Ge1 Ni4 Si1 Sr2 [P-3m1] | r2SCAN (remark: metallic, and in good metals electrons carry most of the heat) | bulk over shear modulus 2.23 | longitudinal sound speed 4.85 km/s | transverse sound speed 2.57 km/s | mean sound speed 2.87 km/s | Debye temperature 322 K | minimum lattice thermal conductivity 0.79 W/(m K)
F6 Sr1 Zn2 [P-31m] | r2SCAN | bulk over shear modulus 2.84 | longitudinal sound speed 5.04 km/s | transverse sound speed 2.47 km/s | mean sound speed 2.77 km/s | Debye temperature 341 K | minimum lattice thermal conductivity 0.95 W/(m K)
Ba4 In1 Sr1 [P4/mmm] | r2SCAN (remark: metallic, and in good metals electrons carry most of the heat) | bulk over shear modulus 1.52 | longitudinal sound speed 2.46 km/s | transverse sound speed 1.46 km/s | mean sound speed 1.61 km/s | Debye temperature 125 K | minimum lattice thermal conductivity 0.20 W/(m K)
C20H16Cd2N10O16 [P-1] | r2SCAN+rVV10 | bulk over shear modulus 2.18 | longitudinal sound speed 4.11 km/s | transverse sound speed 2.19 km/s | mean sound speed 2.45 km/s | Debye temperature 342 K | minimum lattice thermal conductivity 1.0 W/(m K)